PET-OMat-S (machine-learned potential) run on Hf2Ag (No. 65) finished: formation energy = 0.10 eV per atom
DFT (LDA) run on Ge4SnS3Te2 (No. 107) finished: formation energy = -0.22 eV per atom
DFT-PBEsol run on YSc2InN4 (C2/m) finished: formation energy = -1.43 eV per atom
MACE-MPA-0 (machine-learned potential) run on Bi2RuAlO6 (No. 123) finished: formation energy = -1.50 eV per atom
MACE-MPA-0 (machine-learned potential) run on V2Mn3CoGa2 (R3m) finished: formation energy = -0.28 eV per atom
DFT (LDA) run on romarchite (tin monoxide) finished: formation energy = -1.51 eV per atom; vs expt.: formation enthalpy -69.1 kcal/mol, or -1.5 eV/atom (298 K)
MACE-MPA-0 (machine-learned potential) run on TaNb3N4 (No. 187) finished: formation energy = -1.10 eV per atom
PET-OMAD-S (machine-learned potential) run on Ga3SbBi2 (No. 156) finished: formation energy = 0.00 eV per atom
PET-OMAD-S (machine-learned potential) run on tungsten triselenide (No. 191) (remark: doubtful: it includes the strain energy of another functional's geometry) finished: formation energy = 0.17 eV per atom
DFT-r2SCAN run on InBAlAs3 (No. 8) finished: formation energy = -0.21 eV per atom
revPBE run on Zr3SiO8 (No. 166) finished: formation energy = -2.85 eV per atom
SevenNet-l3i5 (machine-learned potential) run on CuIr (No. 123) finished: formation energy = 0.28 eV per atom
DFT-r2SCAN run on Sr2PbTiO6 (No. 123) (remark: doubtful: it includes the strain energy of another functional's geometry) finished: formation energy = -2.64 eV per atom
DFT-PBE run on Mg2Cd2TeSe3 (R3m) finished: formation energy = -0.86 eV per atom
DFT-PBE run on Cd5Se2Te3 (No. 160) finished: formation energy = -0.51 eV per atom
SevenNet-0 (machine-learned potential) run on Li2CrSe2 (No. 115) finished: formation energy = -0.82 eV per atom